DFT-r2SCAN run on monoclinic hafnium dioxide, Zr_Hf–v_O center, on the O site with 4 Hf neighbours at a mean 2.20 Å, net spin 0 μB at charge 0 and 1 μB at charge -1 (remark: such energies were too low in their lab check) finished: Franck-Condon photoionization energy for electron release from charge -1 = 1.02 eV